Simulation summary

| Formula | Space group | System | Method | Theoretical energy gap [eV] |
|---|---|---|---|---|
| Ba5 Cd3 Zn3 | P-6m2, No. 187 | - | HSE06 | 0.00 |
| Cl6 Cs2 Pb1(10-10) slab | P-3m1, No. 164 | 18.9 Å film | HSE06 | 2.82 |